DFT results

We ran ωB97M-V without VV10//ωB97X-D3(BJ) on gaseous TiMe3 (name: trimethyltitanium) and found that its magnitude of the dipole moment is 1.00 D.
We ran scalar-relativistic r²SCAN on the Ne–Sb pair (neutral atoms, isolated) (lowest-energy state found, μ > 0 for Sb(δ+) polarity) and found that its μ at 0.2 Å separation is 4.01 D, its μ at 0.25 Å separation is 3.75 D, its μ at 0.3 Å separation is 1.89 D, its μ at 0.35 Å separation is 0.17 D, its μ at 0.4 Å separation is 0.19 D and its μ at 0.45 Å separation is 0.78 D.
We ran rev-vdW-DF2 on gaseous Fe(C5H4SiMe3)2 (C5H4SiMe3 has SMILES C[Si](C)(C)c1cc[cH-]c1) (from the crystal with space group P21/c, 2 formula units per primitive cell) and found that its net dipole moment is 0.11 D and its mean bond length ⟨d(Fe–C)⟩ is 2.038 Å.
When gaseous LaCl2(NHMe) (name: dichloro(methylamido)lanthanum) is calculated with ωB97M-V without VV10//ωB97X-D3(BJ), the magnitude of the dipole moment is 3.43 D.
We ran scalar-relativistic r²SCAN on the Si–Cd pair (neutral atoms, isolated) (lowest-energy state found, μ > 0 for Cd(δ+) polarity) and found that its μ at 0.5 Å separation is 0.47 D, its μ at 0.6 Å separation is 1.57 D, its μ at 0.7 Å separation is 2.21 D, its μ at 0.8 Å separation is 1.69 D, its μ at 0.9 Å separation is 0.86 D and its μ at 1 Å separation is -0.82 D.
We ran ωB97M-V without VV10//ωB97X-D3(BJ) on gaseous WO2(NH2)2 (name: diamidodioxotungsten) and found that its magnitude of the dipole moment is 4.31 D.
We ran ωB97M-V without VV10//ωB97X-D3(BJ) on gaseous Mn(iPr-amd) (name: (N,N'-diisopropylacetamidinato)manganese) and found that its magnitude of the dipole moment is 3.04 D.
We ran PBE0-D3(BJ) on gaseous AsMe2(NEtMe) and found that its magnitude of the dipole moment is 0.95 D, its ε$_{HOMO}$ is -6.05 eV, its calculated HOMO–LUMO gap is 5.84 eV, its zero-point energy (ZPE) is 484.3 kJ/mol, its absolute entropy at 298 K (standard state) is 428 J/(mol K) and its harmonic ν̃ of the most intense IR band is 2978 cm⁻¹.
When the Ge–Se pair (neutral atoms, isolated) (lowest-energy state found, μ > 0 for Se(δ+) polarity) is calculated with scalar-relativistic r²SCAN, the μ at 0.25 Å separation is 2.33 D, the μ at 0.3 Å separation is 2.14 D, the μ at 0.35 Å separation is 1.90 D, the μ at 0.4 Å separation is 1.51 D, the μ at 0.45 Å separation is 1.28 D and the μ at 0.5 Å separation is 0.73 D.
We ran ωB97M-V without VV10//ωB97X-D3(BJ) on gaseous InCl2(NEt2) (name: dichloro(diethylamido)indium) and found that its magnitude of the dipole moment is 3.61 D.
When gaseous TaCl3(NH2) (name: amidotrichlorotantalum) is calculated with ωB97M-V without VV10//ωB97X-D3(BJ), the magnitude of the dipole moment is 2.75 D.
When the B–Sr pair (neutral atoms, isolated) (lowest-energy state found, μ > 0 for Sr(δ+) polarity) is calculated with scalar-relativistic r²SCAN, the μ at 0.4 Å separation is -0.66 D, the μ at 0.45 Å separation is -0.73 D, the μ at 0.5 Å separation is -0.82 D, the μ at 0.6 Å separation is -0.97 D, the μ at 0.7 Å separation is 2.30 D and the μ at 0.8 Å separation is 3.19 D.
We ran PBE0-D3(BJ) on gaseous Sn(iPrCp)2 and found that its magnitude of the dipole moment is 0.30 D, its ε$_{HOMO}$ is -5.97 eV, its calculated HOMO–LUMO gap is 5.18 eV, its zero-point energy (ZPE) is 879.2 kJ/mol, its absolute entropy at 298 K (standard state) is 580 J/(mol K) and its harmonic ν̃ of the most intense IR band is 3120 cm⁻¹.
When the S–In pair (neutral atoms, isolated) (lowest-energy state found, μ > 0 for In(δ+) polarity) is calculated with scalar-relativistic r²SCAN, the μ at 0.7 Å separation is 0.23 D, the μ at 0.8 Å separation is 1.03 D, the μ at 0.9 Å separation is 0.76 D, the μ at 1 Å separation is 0.51 D, the μ at 1.1 Å separation is 0.39 D and the μ at 1.2 Å separation is 0.42 D.
We ran ωB97M-V without VV10//ωB97X-D3(BJ) on gaseous BMe3(NH3) (name: amminetrimethylboron) and found that its magnitude of the dipole moment is 4.53 D.
When gaseous Sr(hfac)2 (hfac: hexafluoroacetylacetonato) is calculated with PBE0-D3(BJ), the magnitude of the dipole moment is 0.04 D, the ε$_{HOMO}$ is -7.92 eV, the calculated HOMO–LUMO gap is 5.02 eV, the zero-point energy (ZPE) is 349.3 kJ/mol, the absolute entropy at 298 K (standard state) is 742 J/(mol K) and the harmonic ν̃ of the most intense IR band is 1707 cm⁻¹.